Computed values

With r²SCAN molecular dynamics, we obtain for the recoil ejection of GeF from the surface of germanium (100) (clean p(2×2) asymmetric-dimer starting surface, HF uptake 1.6 nm⁻²) (kick along the outward normal to the group GeF as a whole, which has 3 Ge-Ge bonds to the surface and whose Ge lies 1.68 Å below the highest atom, 1.28 nm² cell at 0 K, one trajectory after a recoil of 6.676 eV) a normal component of the GeF kinetic energy after 145.3 fs of 1.11 eV, a normal component of the GeF kinetic energy after 179.8 fs of 0.84 eV and a normal component of the GeF kinetic energy after 220.3 fs of 0.68 eV.